Calculated properties

F-43m CuCl(100) on Cm AlGa3N4(010) [wurtzite (11-20)] | r²SCAN+rVV10 | work of separation: 1.40 J/m² | shortest distance across: 1.88 Å | interface dipole: 0.08 eV
BaO-ended BaZrO₃(001) with a Cu(001) overlayer | r²SCAN+rVV10 (remark: this method failed a lab check: a work of adhesion's change between two substrates) | work of separation: 0.84 J/m² | work of adhesion (at most twice the metal's surface energy): 0.84 J/m² | contact angle: 126 degrees